First-principles data

| compound | symmetry | system | method | lowest optical phonon frequency at Γ (imaginary shown as negative) [cm^-1] |
|---|---|---|---|---|
| AgGaSSe | P-6m2 | - | PBE+D3(BJ) | -27.29 |
| WMoS3Te | P3m1 | -1.5% biaxial strain in the (0001) plane | PBE+D3(BJ) | 35.89 |
| CuAu-type GaInP2 | - | - | PET-OMat-S (machine-learned potential) | 75.15 |
| Li2TaNbO6 (lithium tantalum niobium oxide) | C2 | - | DFT (PBE) | 71.20 |